DFT results

Formula  Case  Functional  Remark  Result
CH3CH2CH2CH2* on Al-terminated θ-CuAl2(001)  -  rev-vdW-DF2  this method missed its lab check  formation energy (against CH4(g) and H2(g)) 1.99 eV
Rh(CH2CHCH)(CO)2 adsorbed on Si-terminated MnP-type RhSi(011) (axes b < a < c)  -  optB88-vdW//rev-vdW-DF2  the same calculation in rev-vdW-DF2 missed its lab check  formation energy (against Rh(s), CH4(g), H2O(g) and H2(g)) 5.00 eV
F on O's site in amorphous Ga-Zn oxide (Ga:Zn = 1:2)  at an O site originally bonded to Ga at 1.89 Å, Zn at 1.96 Å, Zn at 2.01 Å, Zn at 2.02 Å, Fermi level at the conduction band minimum, against ½F2 and ½O2  HSE06 (relaxed in HSE06)  a learned potential made the glass; not checked against measurements; one site in one model  formation energy (charge +1) -0.68 eV
NbHCp2 adsorbed on Si-terminated NbSi2(10-12)  -  RPBE//rev-vdW-DF2  the same calculation in rev-vdW-DF2 missed its lab check  formation energy (against Nb(s), CH4(g) and H2(g)) 11.79 eV
CF on Ru(0001)  -  RPBE//rev-vdW-DF2  the same calculation in rev-vdW-DF2 missed its lab check  formation energy (against CH4(g), HF(g) and H2(g)) 1.57 eV
CH3CC on (010)-oriented ScSi with a mixed Sc/Si terminating layer (crystal axes chosen so that c < a < b)  -  optB88-vdW//rev-vdW-DF2  the same calculation in rev-vdW-DF2 missed its lab check  formation energy (against CH4(g) and H2(g)) 3.34 eV
atomic Si adsorbed on Si-terminated tetragonal MoSi2(112) precovered with 7.3 Si per nm²  lateral cell area: 1.24 nm²  optB88-vdW//rev-vdW-DF2  the same calculation in rev-vdW-DF2 missed its lab check on clean surfaces; the surface itself rearranges; the layer rearranges into a lower form than its reference; the search may have missed a lower arrangement of the layer  formation energy (against SiH4(g) and H2(g)) 0.52 eV; change in adsorption energy from the clean surface (positive if weaker) 0.54 eV
interstitial fluorine in amorphous gallium zinc oxide (Ga:Zn = 2:1)  fluoride site at q = -1, F–Ga bond lengths 2.05 and 2.05 Å, Fermi level at the CBM, referenced to ½F2  DFT (r2SCAN)  a learned potential made the glass; not checked against measurements; one site in one model  formation energy (charge -1) -3.38 eV